## monoclinic ZrO2 (No. 14), defect pair of a Sc-for-Zr substitution and an Y-for-Zr substitution, charge -1, spin 1/2, about C1 symmetry, nucleus: Zr with 7 O at 2.06 to 2.19 Å, 2.18 Å from the atom with the most spin
r2SCAN on HSE06 geometries results
remark: this charge is never the stable one; the isotropic part is numerically unsure by about 3 MHz; the isotropic part lacks core polarization; in a test radical the isotropic part was over 25% off the all-electron value
isotropic ⁹¹Zr hyperfine coupling a: 9.99 MHz

## ZrHfO4 (No. 7), defect pair of a La-for-Zr substitution and a Ta-for-Hf substitution, polar orthorhombic phase, Hf and Zr in alternate (001) planes, charge -1, spin 1/2, about C1 symmetry, nucleus: Zr with 7 O at 2.04 to 2.26 Å, 3.45 Å from the atom with the most spin
hybrid DFT (HSE06) results
remark: hardly checked against measurements for such a metal; the isotropic part is numerically unsure by about 3 MHz; the isotropic part lacks core polarization
isotropic ⁹¹Zr hyperfine coupling a: -6.87 MHz